When CaSrZr$_{2}$O$_{6}$ (P4/mmm) is calculated with PBEsol, the atomic volume is 13.9 Å3/atom.
We ran PBE+D3(BJ) on ordered NiS$_{0.5}$Se$_{0.5}$ (P4mm) and found that its atomic volume is 16.5 Å3/atom.
We ran revPBE on Mg2PdAl (F-43m) and found that its atomic volume is 17.2 Å3/atom.
When EuV6Sn6 (P6/mmm) is calculated with PBE+U, the atomic volume is 19.1 Å3/atom.
When Cd$_{2}$Hg$_{2}$Se$_{3}$Te (Pm) is calculated with Stillinger-Weber (force field), the atomic volume is 29.3 Å3/atom.
When ordered W$_{0.8}$Mo$_{0.2}$ (C2/m) ((100) in-plane biaxial strain of +2.4%) is calculated with BLYP, the atomic volume is 17.1 Å3/atom.
When Ti$_{4}$Co$_{7}$Ge$_{6}$ (Im$\bar{3}$m) is calculated with RPBE, the atomic volume is 13.5 Å3/atom.
When K$_{2}$SnF$_{4}$ (I4/mmm) is calculated with MACE-MPA-0 (machine-learned potential), the atomic volume is 22.2 Å3/atom.
When Cr5VC4 (P-3m1) is calculated with PBEsol, the atomic volume is 9.5 Å3/atom.
We ran LDA on BaSrCoNiO$_{5}$ (Pmmm) and found that its atomic volume is 12.1 Å3/atom.
We ran PBE on FeIrNi2 (Pmm2) and found that its atomic volume is 12.2 Å3/atom.
We ran PBEsol on Mg2Zn3O5 (I-4m2) (-0.75% uniaxial strain along [001]) and found that its atomic volume is 11.9 Å3/atom.
When FeCo3Ni (R3m) is calculated with MEAM (force field), the atomic volume is 11.2 Å3/atom.
We ran CHGNet 0.3.0 (machine-learned potential) on In2NiF4 (I4/mmm) (remark: not the ground state; doubtful: it relaxed to a cell whose proportions differ from the given one's by over 8%) and found that its atomic volume is 16.1 Å3/atom.
We ran PBEsol on Fe7Co (Cmmm) and found that its atomic volume is 10.9 Å3/atom.
When LiSrCrF$_{6}$ (P$\bar{3}$1c) is calculated with PBE+U, the atomic volume is 14.0 Å3/atom.